{"compound": "Ti2VO4(100) slab", "space_group": "Fdd2, orthorhombic", "system": "7.1 Å thick film", "method": "PBEsol", "work function Φ [eV]": 3.95}
{"compound": "LaH2I", "space_group": "R-3m, rhombohedral", "system": "free-standing 2D crystal, layer number N = 1", "method": "rVV10", "cleavage energy [J/m^2]": 0.31}
{"compound": "PdSe2", "space_group": "P2_1/c, monoclinic", "system": "substitutional Te on the Se site, doped with 3.12% tellurium", "method": "DD-RSH-CAM", "calculated widest gap in the density of states around EF [eV]": 1.104, "calculated gap between the highest occupied and lowest unoccupied levels [eV]": 1.104, "experimental value": "undoped PdSe2 (distorted pyrite-type orthorhombic, Pbca): band gap 0.4 eV"}
{"compound": "BaCu8P4", "space_group": "P-1, triclinic", "system": "substitutional Au on the Cu site (11-fold site), 1-in-16 replacement", "method": "optPBE-vdW", "D(E) averaged from about 0.4 eV below to about 0.4 eV above EF [states/eV per atom]": 0.327}